Computed values

formula  system  theory  remark  harmonic wavenumber [cm-1]
α-cristobalite SiO$_2$(101) with a single-silanol density of 4.9 nm⁻²  band of the wag of NH2 bonded to Mo (one mode per cell) at the reacting site after the step O-MoOCl3* + NH3 → O-MoOCl2(NH2)* + HCl (earlier: MoOCl4 binds at O-H and loses Cl as HCl), lateral cell size 1.6 nm²  r2SCAN+rVV10  such values missed their lab check in r2SCAN+rVV10; the product may have lower forms  845